Computed values

We ran DFT (PBEsol) on the (110) surface of Co3Cu in P4/mmm (5.2 Å film) and found that its ⟨d_NN⟩ is 2.403 Å, its slab thickness d between the centres of the outermost atoms is 3.500 Å and its smallest interatomic separation is 2.379 Å. When As substituting for Se in a sheet of CoSe (1 in 18) is calculated with DFT (r2SCAN), the work function is 4.5 eV. We ran DFT (r2SCAN) on fluorine replacing oxygen (F_O) in Cl1 Cs2 O1 Rb1 in Cmcm (on 1 of 6 sublattice sites) and found that its lattice parameter along the a axis is 4.341 Å, its unit-cell parameter b is 14.83 Å, its lattice constant c is 10.77 Å, its average nearest-neighbor distance at the 6-coordinate dopant site is 3.017 Å and its volume change per atom is 2.551 %. When Ag1 S2 Sb1 (100) in P2/c (9.8-Å-thick slab) is calculated with hybrid DFT (HSE06), the CBM depth below vacuum is 3.9 eV.